A neutral missing Rb atom (10-fold site) in Rb2P3 [Fmmm] (30-atom host supercell) was studied in LDA (remark: doubtful), where its net spin moment of the cell equals 0.000 μB and its largest spin moment on one atom equals 0.000 μB.
Within r²SCAN+D3(BJ), P on the S site in K2MoO3S [P-1] (substitution level 1/4) is found to have a net spin moment of the cell of 1 μB and a largest spin moment on one atom of 0.439 μB.
A neutral missing O atom (3-fold site) in Sc6ReO12 [R-3] (38-atom host supercell) was studied in rMS-RPBEl, where its net spin moment of the cell equals 4 μB and its largest spin moment on one atom equals 1.588 μB.
A neutral missing Sc atom (site 3 of 3) in Sc5AlN6 [Pmmm] (48-atom host supercell) was studied in SCAN (remark: doubtful: the moment doesn't fit the electron count, so bands are partly filled on this k-mesh), where its net spin moment of the cell equals 1.25 μB and its largest spin moment on one atom equals 0.200 μB.